Calculated properties

Pd2TeSeS2 in P1, +0.5% biaxial strain in the (001) plane by r²SCAN -> longest Te–X distance (X = first-shell neighbor) 2.590 angstrom, out-of-plane strain normal to (001) -0.813 %
cubic HfSi5N8 in F-43m by GGA-PBEsol -> elastic tensor component C44 189.7 GPa, Poisson's ratio (Voigt–Reuss–Hill average) 0.277, longitudinal acoustic velocity (polycrystalline average) 9.146 km/s, polycrystalline transverse sound velocity 5.083 km/s, Debye temperature ΘD from the average sound velocity 806.0 K
CaRhO6Br in P312 by HSE -> bulk modulus K 120 GPa
monoclinic V2Re2C3 in C2/m by GGA-PBEsol -> formation energy -0.16 eV atom⁻¹